Computed values

Calculations on a surface O atom (bonded to H and Si, and to Sn of the adsorbate; donating an H bond to O; level with the adsorbate-free surface's top heavy atom) beside intact adsorbed SnCl4 on α-cristobalite SiO₂ (101) with silanol number αOH = 4.9 nm⁻² (single silanols) (surface coverage 0.61 nm⁻²) with r2SCAN on r2SCAN+rVV10 geometries yield an O Bader charge (ground state) of -1.53 e and a Bader charge on core-ionised O, counting the hole's positive charge of -1.06 e. Calculations on mercury on the aluminum site (Hg_Al) in alpha-Al₂O₃ (charge -1, atom: O with 3 Al at 1.80 to 1.91 Å, 1 Hg at 2.08 Å and 1 O at 2.32 Å, 2.1 Å from the defect) with r²SCAN yield a net Bader charge on O in the ground state of -1.51 e and an O Bader charge variation ΔQ with respect to the perfect lattice of 0.16 e. Calculations on C on O's site next to N on O's site in monoclinic HfO2 [P21/c] (charge +3, on the O site with 3 Hf at 2.04 to 2.14 Å) with r²SCAN yield a QTAIM charge of a single O atom 3.7 Å away from the defect centre of -1.32 e and a QTAIM charge of a single O atom 3.9 Å away from the defect centre of -1.32 e.